DFT results

Task: estimate the PBE+D3(BJ) result for CdHgSe2 (space group R3m).
Answer: energy of formation -0.35 eV/atom

Q: What does DFT-PBEsol give for AgAu3S2 (space group C2/m) (remark: doubtful: it includes the strain energy of another functional's geometry)?
A: The energy of formation is 0.17 eV/atom.

Task: estimate the SevenNet-0 (machine-learned potential) result for Ta₂Nb₂MoRuN₆ (space group P6̄).
Answer: energy of formation -0.52 eV/atom

Q: What does SevenNet-0 (machine-learned potential) give for GeSc₂STe₃ (space group Imm2) (remark: doubtful: it relaxed to a cell whose proportions differ from the given one's by over 8%)?
A: The energy of formation is -0.93 eV/atom.

Q: What does PW91 give for Hf3ZrN2 (space group Amm2) (remark: doubtful: it includes the strain energy of another functional's geometry)?
A: The energy of formation is -1.28 eV/atom.

Task: estimate the DFT-PBE result for Sr₂AlTaO₆ (space group P4/mmm).
Answer: energy of formation -3.03 eV/atom

Q: What does DFT (LDA) give for NbTaC2 (space group P4/mmm) (remark: doubtful: it includes the strain energy of another functional's geometry)?
A: The energy of formation is -0.66 eV/atom.

Task: estimate the PBE+D3(BJ) result for ZnSnN₂ (space group P6̄m2).
Answer: energy of formation 0.73 eV/atom

Task: estimate the DFT (LDA) result for Cu2SSe (space group P3m1).
Answer: energy of formation -0.22 eV/atom

Q: What does PET-OMAD-S (machine-learned potential) give for Pt3PdSi4 (space group Pm)?
A: The energy of formation is -0.71 eV/atom.

Q: What does PET-MAD-S 1.6+D3(BJ) (machine-learned potential) give for Al₄Se₃S (space group P3m1)?
A: The energy of formation is -0.86 eV/atom.

Q: What does PET-OMat-S (machine-learned potential) give for GeSi₂N₄ (space group Pm)?
A: The energy of formation is -0.79 eV/atom.

Q: What does PBE+D3(BJ) give for AlB5P6 (space group P-62m)?
A: The energy of formation is 0.12 eV/atom.

Q: What does DFT-PBE give for ZrTaC₂ (space group P4/mmm)?
A: The energy of formation is -0.81 eV/atom.

As measured, ZrO2 (baddeleyite, P21/c) has a formation enthalpy of -258.2 kcal/mol.
Task: estimate the MACE-MPA-0 (machine-learned potential) result for tetragonal ZrO₂.
Answer: energy of formation -3.49 eV/atom

Q: What does DFT-r2SCAN give for In₅GaAs₆ (space group Cm)?
A: The energy of formation is -0.39 eV/atom.

Q: What does DFT-r2SCAN give for TaNbC (space group P3m1) (remark: doubtful: it includes the strain energy of another functional's geometry)?
A: The energy of formation is -0.68 eV/atom.

Q: What does DFT-r2SCAN give for Mg₃Se₂Te (space group P6₃mc)?
A: The energy of formation is -1.31 eV/atom.

Task: estimate the PET-OMAD-S (machine-learned potential) result for Na₆CTe (space group Pmmm).
Answer: energy of formation 0.26 eV/atom

Q: What does PBE+U give for BaMn2F8 (space group I422)?
A: The energy of formation is -3.15 eV/atom.

Task: estimate the DFT (LDA) result for FeWS₃Se (space group P3m1) (remark: doubtful: it includes the strain energy of another functional's geometry).
Answer: energy of formation -0.54 eV/atom

Q: What does DFT-r2SCAN give for CoPtSi₄ (space group R3̄m)?
A: The energy of formation is -0.42 eV/atom.

Q: What does DFT-r2SCAN give for ZrMo₂IrSi₄ (space group Pm) (remark: doubtful: it includes the strain energy of another functional's geometry)?
A: The energy of formation is -0.38 eV/atom.

Task: estimate the DFT-r2SCAN result for RbZn₂AsSe (space group I4̄m2).
Answer: energy of formation -0.55 eV/atom

Q: What does SevenNet-l3i5 (machine-learned potential) give for BaSr₂O₃ (space group P3̄m1) (ordered, space group P3m1, 17% unlike pairs)?
A: The energy of formation is -2.63 eV/atom.

Q: What does LAK give for Hf₃TiN₄ (space group Pm3̄m) (remark: doubtful: it includes the strain energy of another functional's geometry)?
A: The energy of formation is -1.80 eV/atom.

Q: What does DFT-PBE give for Ba₂NbTiO₆ (space group P4/mmm)?
A: The energy of formation is -3.02 eV/atom.

Task: estimate the TPSS result for NaBaTiBiO₆ (space group F4̄3m) (remark: doubtful: it includes the strain energy of another functional's geometry).
Answer: energy of formation -2.11 eV/atom

Task: estimate the PBE+D3(BJ) result for SnPF (space group P3m1).
Answer: energy of formation -0.69 eV/atom

Task: estimate the DFT-PBE result for Pb₂SnHgTe₄ (space group Imm2) (remark: doubtful: it includes the strain energy of another functional's geometry).
Answer: energy of formation -0.31 eV/atom

Q: What does DFT-PBEsol give for MgCdGa₄O₈ (space group F4̄3m)?
A: The energy of formation is -1.98 eV/atom.

Task: estimate the DFT-PBE result for NbRuO₄ (space group Cmmm).
Answer: energy of formation -1.84 eV/atom